DFT results

compound & symmetry & system & theory & calculated E_gap [eV] \\
\hline
TaAl2 & Pnma & - & HSE06 hybrid DFT & 0.00 \\
Co2Cu5Ni5 & C2/m & biaxial ε∥ = +0.75%, (001) plane & HSE06 hybrid DFT & 0.00 \\
Na2AgBiS4 & I-4 & - & DFT (PBEsol) & 0.30 \\
V11Ni & Immm & - & HSE06 hybrid DFT & 0.00 \\
CaMg5Se6 & C2/m & biaxial ε∥ = +1.6%, (100) plane & HSE06 hybrid DFT & 2.85 \\
Hf3PtSe8 & P-3m1 & -1.5% biaxial strain in the (0001) plane & HSE06+D3(BJ) & 0.82 \\
La3Fe2Ge4 & C2/m & sheared by +2.4% between the [100] and [010] axes & DFT (PBEsol) & 0.00 \\
YAg2Pb2 & I4/mmm & - & HSE06 hybrid DFT & 0.00 \\